{"formula": "IrVO4", "sg": "Cc", "xc": "DFT-HSE06", "theoretical least direct gap [eV]": 1.22}
{"formula": "KAlH2", "sg": "Cmcm", "xc": "DFT-HSE06", "theoretical least direct gap [eV]": 1.77, "density [g/cm³]": 1.44, "energy above competing phases [meV/atom]": -1}
{"formula": "Li2FeO3", "sg": "Cc", "xc": "r²SCAN+U", "theoretical least direct gap [eV]": 0.84}
{"formula": "BiCuSe2", "sg": "R-3m", "xc": "DFT-HSE06", "theoretical least direct gap [eV]": 1.02}
{"formula": "CrV2O7", "sg": "P-1", "xc": "DFT-r2SCAN", "theoretical least direct gap [eV]": 0.29}
{"formula": "Tl2Zr(BO3)2", "sg": "P63", "xc": "r²SCAN+rVV10", "theoretical least direct gap [eV]": 3.92}
{"formula": "ramsdellite-type TiO2", "xc": "DFT-HSE06", "theoretical least direct gap [eV]": 4.28, "observed": "TiO2 (anatase, I41/amd): smallest direct gap 3.5 eV"}
{"formula": "TcI2Cl2", "sg": "P2/c", "xc": "DFT-r2SCAN", "theoretical least direct gap [eV]": 1.17}
{"formula": "ZnHfN2", "sg": "P63mc", "xc": "DFT-HSE06", "theoretical least direct gap [eV]": 3.83}
{"formula": "Cs2AgSb", "sg": "Cmcm", "xc": "HSEsol", "theoretical least direct gap [eV]": 1.40, "density [g/cm³]": 4.85}
{"formula": "Hf2GeO6", "sg": "C2/c", "xc": "DFT-HSE06", "theoretical least direct gap [eV]": 5.73, "theoretical band gap with spin-orbit coupling [eV]": 5.60, "density [g/cm³]": 8.95, "energy above competing phases [meV/atom]": 36}
{"formula": "BaHfF6", "sg": "R-3", "xc": "DFT-HSE06", "theoretical least direct gap [eV]": 9.45, "density [g/cm³]": 5.75, "energy above competing phases [meV/atom]": 17}